Computed values

DFT (LDA) predicts that GaAl3P2Sb2 (space group #115) has a theoretical band gap of 0.77 eV. r2SCAN+D3(BJ)-ATM gives Cs4BeP2 (space group #166) a theoretical band gap of 1.43 eV.